* clean Si(100) surface with the p(2×2) buckled-dimer reconstruction, one impact of a neutral 25 eV Ne atom, perpendicular impact on a slab at 0 K, lateral offsets of 1.79 Å from an uppermost Si and 0.84 Å from Si lying 1.4 Å below the top, depth positive below the highest host atom: r2SCAN molecular dynamics (remark: one trajectory, not a mean) kinetic energy carried by the projectile 0.8 fs into the trajectory 24.98 eV, kinetic energy carried by the projectile 5.1 fs into the trajectory 24.84 eV, kinetic energy carried by the projectile 9.3 fs into the trajectory 24.29 eV, kinetic energy carried by the projectile 13.6 fs into the trajectory 22.86 eV, kinetic energy carried by the projectile 18.1 fs into the trajectory 20.19 eV, kinetic energy carried by the projectile 22.9 fs into the trajectory 16.07 eV
* clean W(110) surface, one impact of a neutral 50 eV Ar atom, off-normal angle 30°, line of incidence missing the top W by 0.55 Å and W at 2.1 Å below the top by 0.63 Å, substrate at 0 K, z measured downward from the highest host atom, z < 0 above: r2SCAN molecular dynamics (remark: one trajectory, not a mean) kinetic energy carried by the projectile 24.4 fs into the trajectory 11.46 eV, kinetic energy carried by the projectile 30.1 fs into the trajectory 24.16 eV, kinetic energy carried by the projectile 41.4 fs into the trajectory 29.15 eV, kinetic energy carried by the projectile 52.2 fs into the trajectory 29.84 eV, kinetic energy carried by the projectile 57.7 fs into the trajectory 29.91 eV, kinetic energy carried by the projectile 68.5 fs into the trajectory 29.93 eV
* fluorinated monoclinic HfO2(-111), with 18.3 F per nm², one impact of a neutral 50 eV Ne atom, incident along the normal, on a line that passes 1.14 Å from F 1.0 Å above the top and 1.30 Å from Hf 0.5 Å below the top, slab at 0 K, depths below the host's highest atom, negative above it: r2SCAN molecular dynamics (remark: one trajectory, not a mean) kinetic energy carried by the projectile 435 fs into the trajectory 0.49 eV
* β-Si₃N₄(0001) carrying 6.0 Si–H/nm² and 6.0 NH/nm², one impact of a neutral 50 eV Ar atom, normal incidence, impact parameters 0.10 Å to H (0.6 Å above the surface) and 0.53 Å to N (0.2 Å below), slab at 0 K, depth measured from the topmost host atom, positive inward: r2SCAN molecular dynamics (remark: one trajectory, not a mean) kinetic energy carried by the projectile 0.8 fs into the trajectory 50.03 eV, kinetic energy carried by the projectile 5 fs into the trajectory 49.95 eV, kinetic energy carried by the projectile 9.2 fs into the trajectory 48.94 eV, kinetic energy carried by the projectile 13.4 fs into the trajectory 42.46 eV, kinetic energy carried by the projectile 16.6 fs into the trajectory 32.58 eV, kinetic energy carried by the projectile 18.1 fs into the trajectory 28.22 eV